Computed values

Th$_{4}$AlGe (332) in I422
functional: r2SCAN+rVV10
workfunction: 3.49 eV